First-principles data

## Ru2B3 (P63/mmc), Ta on the Ru site, 1 in every 16 substituted
DFT-LDA results
remark: doubtful: it includes the strain energy of another functional's geometry
substitution energy: 0.38 eV

## trigonal InNa3Cl6 (P-31c)
SevenNet-l3i5 (machine-learned potential) results
formation energy per atom: -1.58 eV/atom

## Rh8WV3 (C2/m)
GGA-PBEsol results
remark: doubtful: it relaxed to a cell whose proportions differ from the given one's by over 8%
bulk modulus: 269 GPa

## CdSnO3 (cadmium metastannate) (P21/m), (010) facet, d_slab = 9.8 Å
SG4 results
conduction band minimum below the vacuum level: 4.83 eV

## Cu2MnSiS4 (I-42m), (100) surface, 7.9 Å film
WC results
largest atomic spin magnetic moment: 3.853 μ_B

## MoTa7 (P-1), neutral C in an interstitial position, 32-atom supercell
r2SCAN meta-GGA results
displacement d_max of the most displaced host atom: 0.373 Å

## NiSr3 (P6322)
r2SCAN meta-GGA results
average volume per atom: 41.1 Å³ per atom

## Al2InTi3 (P4/mmm), (101) facet, d_slab = 8.4 Å
r²SCAN+D3(BJ)-ATM results
WF: 3.84 eV